Formula	Symmetry	System	Theory	Remark	Result
LaMgPt	P-62m	(10-10) surface	r2SCAN meta-GGA	-	surface energy 1.04 J/m²
Ca2Si5N8	Cc	(001) surface	r2SCAN meta-GGA	may be polar	surface energy 2.20 J/m²
SnGa2ZnP4	I-4	-	a fit to the RPA's screening (on r2SCAN's bands)	-	inverse range of the screening 1.23 Å⁻¹
BeNaB3O6	Pna21	-	r2SCAN meta-GGA	-	largest longitudinal piezoelectric stress coefficient 0.46 C/m²; largest longitudinal piezoelectric voltage coefficient 393.6 mV m/N; hydrostatic piezoelectric coefficient 20.4 pC/N; largest coupling of a longitudinal thickness vibration 10.7 %; largest coupling of a shear thickness vibration 6.3 %; largest transverse coefficient e31,f of a clamped film 0.68 C/m²
BiIn2K2As	P4/nmm	-	r2SCAN+rVV10, from the optical spectrum	-	plasma energy of the free electrons 4.05 eV
AlSi8S	P-3m1	-	rev-vdW-DF2	-	density 2.27 g/cm³; energy above competing phases 11 meV/atom
ScSbO4	Cmmm	temperature: 300	Boltzmann equation in r2SCAN	-	mean lattice thermal conductivity at 300 K by the Boltzmann equation in r2SCAN 33.50 W/(m K); lattice thermal conductivity in its worst direction at 300 K by the Boltzmann equation in r2SCAN 19.68 W/(m K); ratio of the best direction's lattice thermal conductivity to the worst's at 300 K by the Boltzmann equation in r2SCAN 2.60; mean width of the phonons, as a share of their frequency, at 300 K by the Boltzmann equation in r2SCAN 0.90 %; share of the lattice thermal conductivity that is tunnelling between modes at 300 K by the Boltzmann equation in r2SCAN 1.00 %
Ta2MoCN2	Amm2	-	r2SCAN meta-GGA	-	density 12.94 g/cm³; energy above competing phases 28 meV/atom; cohesive energy 7.39 eV/atom; states at Fermi level 0.11 per eV per atom